Simulation summary

Ca15Mg6Sb4As2S12 (C2/m)
functional: hybrid DFT (HSE06)
calculated band gap E_g: 2.02 eV

trigonal Zr₂CI₂ (P-3m1)
functional: hybrid DFT (HSE06)
calculated band gap E_g: 0.00 eV